DFT results

monoclinic SiGe (Cm, monoclinic)
functional: HSE03
calculated energy gap: 0.98 eV
experimental value: Si0.5Ge0.5 (alloy, amorphous): optical gap = 1.45 eV (film, hydrogenated a-Si,Ge:H, about 50 at.% Ge, glow discharge, Tauc plot)